| compound | symmetry | case | method | remark | result |
|---|---|---|---|---|---|
| hafnium tin sulfide HfSnS4 | C2/m | S-site Cl (Cl_S) (next to 2 Hf and 1 Sn), 1 of 24 replaced | PBEsol | doubtful: it includes the strain energy of another functional's geometry | substitution energy E_sub -1.42 eV |
| zirconium nickel germanide ZrNiGe | Pnma | (100) facet, 13.0-Å-thick slab | r2SCAN | - | avg. NN distance r_NN 2.481 Å; slab thickness d between the centres of the outermost atoms 12.66 Å; closest atom–atom distance 2.300 Å |
| CsHS (101) surface | I4/m | 18.0-Å-thick slab | AM05 | - | theoretical E_g (direct) 3.483 eV |
| Ge8S3Te5 | Cm | neutral S antisite on the Ge site (S_Ge) (site 3 of 5), 32 atoms per supercell, pure elements as reference | r2SCAN | doubtful: it includes the strain energy of another functional's geometry | E_form 1.13 eV |
| Y-Rh-Ga compound Y2RhGa6 | P-3 | neutral N at an interstitial site (N_i), 27 atoms per supercell, pure elements as reference | r2SCAN+rVV10 | doubtful: it includes the strain energy of another functional's geometry | E_form -0.20 eV |
| Zn-La-Sn compound ZnLaSn | I4/mmm | - | HSE06 | - | theoretical bandgap 0.00 eV |
| Pd-Cu-Al compound Pd2CuAl | I4/mmm | - | MS0 | doubtful: it includes the strain energy of another functional's geometry | formation energy -0.72 eV atom⁻¹ |
| Mg-Sc-Ni compound MgScNi | P4/mmm | - | SevenNet-0 (machine-learned potential) | doubtful: it relaxed to a cell whose proportions differ from the given one's by over 8% | single-crystal elastic constant C44 32.87 GPa; VRH Poisson's ratio 0.349; longitudinal acoustic velocity (polycrystalline average) 5.079 km/s; aggregate shear-wave velocity V_S 2.449 km/s; Debye temperature Θ_D from the average sound velocity 313.0 K |
| HfZr2Ti3N6 | P2/m | neutral C interstitial, 24-atom cell, from the pure elements | vdW-DF2 | doubtful: it includes the strain energy of another functional's geometry | E_form 4.38 eV |
| InGa3Al4N6P2 | Cm | - | PET-OMAD-S (machine-learned potential) | - | atomic volume 13.5 Å^3/atom |
| lithium radium tin selenide Li2RaSnSe4 | I-42m | - | HSE06 | - | harmonic mean of the directional hole effective masses 0.787 m_e |
| Rh6NiAl5 | Cmmm | (010) surface, 18.8 Å film | SevenNet-l3i5 (machine-learned potential) | - | surface energy per unit area 1.76 J/m2 |
| filled skutterudite LaRu4As12 | Im-3 | Ru-site Pt (Pt_Ru), 1 of 8 replaced | rev-vdW-DF2 | - | N(E) within ~0.4 eV of E_F 0.180 states/eV per atom |
| Li-Sc-Au-Al compound LiScAuAl | F-43m | (110) facet, 9.0-Å-thick slab | PBEsol | - | work function 3.22 eV |
| tin niobium molybdenum sulfide SnNb2MoS8 | P3m1 | Nb-site Bi (Bi_Nb) (site 2 of 2), 1 of 6 replaced | PBEsol | doubtful: a missing or small moment may come from starting with too little spin, or none | N(E) within ~0.4 eV of E_F 0.362 states/eV per atom; cell spin magnetic moment 0.000 Bohr magnetons; maximum local spin moment 0.000 Bohr magnetons |
| Hf3N2O3 | Cmc21 | neutral N vacancy (V_N) (3-fold site), 32 atoms per supercell, pure elements as reference | HSE06 | - | E_form 4.79 eV |
| MgHf4S8 | C2/m | neutral S vacancy (site 1 of 3), 26-atom cell, from the pure elements | HSE06 | doubtful: it includes the strain energy of another functional's geometry | E_form 4.28 eV |
| rubidium beryllium phosphide Rb4BeP2 | R-3m | (11-20) facet, 5.7-Å-thick slab | HSE06 | - | E_vac − E_VBM 1.96 eV |
| Ba6RhSb2 | P31m | neutral Ba vacancy (11-fold site), 27-atom cell, from the pure elements | PBEsol | doubtful: a label or description may not fit the structure that was computed | E_form 0.58 eV |
| Gd-Ni-Ga compound GdNiGa4 | P21/m | Gd-site Zr (Zr_Gd), 1 of 4 replaced | PBEsol | - | unit cell dimension a 4.024 Å; cell parameter along the b axis 6.462 Å; lattice constant c 7.801 Å; average bond length at the dopant site (17 nearest neighbors) 3.151 Å; ΔV_atom/V_atom -1.765 % |
| silver gold tin antimonide AgAuSn2Sb2 | Pca21 | - | PET-MAD-S 1.6 (machine-learned potential) | - | atomic volume 25.7 Å^3/atom |
| scandium indium gallium nitride Sc2In3Ga3N8 | P3m1 | neutral In vacancy (V_In) (site 3 of 3), 48 atoms per supercell, pure elements as reference | PET-OMat-S (machine-learned potential) | - | E_form 5.95 eV |
| Rh-Pt-Cu compound RhPtCu4 | P4/mmm | - | AM05 | - | N(E) within ~0.2 eV of E_F 0.772 states/eV per atom |
| Zr2InN MAX phase | - | N-site P (P_N), 12.5% P doping | r2SCAN | - | unit cell dimension a 3.338 Å; lattice constant c 14.91 Å; average bond length at the dopant site (6 nearest neighbors) 2.445 Å; ΔV_atom/V_atom 2.910 % |
| strontium manganese zirconium nitride SrMnZrN3 | - | film with its surfaces parallel to the (110) planes, slab thickness of about 9 Å, indexed in the ordered cell, Sr atoms nearest the surface replaced with Ca | r2SCAN | - | theoretical bandgap 0.23 eV |
| strontium scandium copper oxide Sr2ScCuO6 | Fm-3m | - | PBEsol | - | VRH Poisson's ratio 0.298; longitudinal acoustic velocity (polycrystalline average) 6.609 km/s; aggregate shear-wave velocity V_S 3.543 km/s; Debye temperature Θ_D from the average sound velocity 515.3 K |
| Fe5Ni7 | C2/m | (100) surface, 5.3 Å film | PBEsol | - | avg. NN distance r_NN 2.423 Å; slab thickness d between the centres of the outermost atoms 3.553 Å; closest atom–atom distance 2.415 Å |
| SrCuO2 | Cmcm | Na substituting for Sr, 1 in 8 | r2SCAN | - | N(E) within ~0.4 eV of E_F 0.164 states/eV per atom |
| BaSF (100) surface | C2/m | 5.9-Å-thick slab | r2SCAN | - | E_vac − E_VBM 3.53 eV |
| Hf-Pd-Cu-In compound HfPdCuIn | F-43m | (110) facet, 6.8-Å-thick slab | TM | - | N(E) within ~0.2 eV of E_F 0.760 states/eV per atom |
| magnesium cadmium selenide Mg3CdSe4 | P-43m | neutral Cd vacancy (V_Cd), 32 atoms/cell | AM05 | - | cell spin magnetic moment 2 Bohr magnetons; maximum local spin moment 0.224 Bohr magnetons |
| Nb-Pd compound NbPd2 | - | film with its surfaces parallel to the (110) planes, with a thickness of about 9 Å | r2SCAN | - | N(E) within ~0.2 eV of E_F 0.707 states/eV per atom |